Computed values

* fluorite zirconium(IV) oxide, pressure: 8 GPa: LDA lowest Γ-point phonon frequency excluding acoustic modes (imaginary reported as negative) 299.1 1/cm
* WTeSe, sheet: Stillinger-Weber (force field) lowest Γ-point phonon frequency excluding acoustic modes (imaginary reported as negative) 96.33 1/cm
* 2H-WSe2 (space group P63/mmc): LDA lowest Γ-point phonon frequency excluding acoustic modes (imaginary reported as negative) 24.69 1/cm, average ε_∞ 12.90, long-wavelength index of refraction (isotropic average) 3.591 [measured: refractive index 4.5 (at 589 nm, only one index listed)]
* ordered Cd0.2Hg0.8Te (space group Imm2): SevenNet-l3i5 (machine-learned potential) lowest Γ-point phonon frequency excluding acoustic modes (imaginary reported as negative) 19.00 1/cm
* In2Te5 (diindium pentatelluride) (space group I4/m): PBE lowest Γ-point phonon frequency excluding acoustic modes (imaginary reported as negative) 41.11 1/cm, average ε_∞ 12.96, long-wavelength index of refraction (isotropic average) 3.600
* GaAlNP (space group Pmm2): MACE-MPA-0 (machine-learned potential) lowest Γ-point phonon frequency excluding acoustic modes (imaginary reported as negative) 143.0 1/cm
* wurtzite HgSe (space group P63mc), on the lattice of CdSe: SevenNet-0 (machine-learned potential) lowest Γ-point phonon frequency excluding acoustic modes (imaginary reported as negative) 15.50 1/cm
* ZnGeN2 (zinc germanium dinitride) (space group R3m): PBEsol lowest Γ-point phonon frequency excluding acoustic modes (imaginary reported as negative) 119.4 1/cm
* 2H-gallium monoarsenide, (0001)-plane biaxial strain: -0.75%: GFN1-xTB (tight binding) lowest Γ-point phonon frequency excluding acoustic modes (imaginary reported as negative) 46.51 1/cm
* KB12Si (space group P4/mmm): SevenNet-l3i5 (machine-learned potential) lowest Γ-point phonon frequency excluding acoustic modes (imaginary reported as negative) -274.4 1/cm
* InSb3Se2Te4 (space group Cm): MACE-MPA-0+D3(BJ) (machine-learned potential) lowest Γ-point phonon frequency excluding acoustic modes (imaginary reported as negative) 40.56 1/cm
* ordered Mg0.5Zn0.5O (space group R3m), (0001)-plane biaxial strain: -1.6%: PBE lowest Γ-point phonon frequency excluding acoustic modes (imaginary reported as negative) 112.7 1/cm, average ε_∞ 3.785